According to PBEsol ΔSCF on r2SCAN+rVV10 geometries, a surface Hf atom (bonded to 6 O and F; 3.5 Å below the surface's top heavy atom; one of 2 alike) of amorphous HfO2 with 6.7 F per nm² (remark: its lab check passed, but had no case like this; one small patch, and a learned potential made the glass; the surface is metastable, as it has a lower form; its calibration, in a metal, may not carry over; less sure for a transition metal in a compound) has a core-level Hf 4f7/2 binding energy (from the vacuum level, calibrated to one measured line) of 21.98 eV.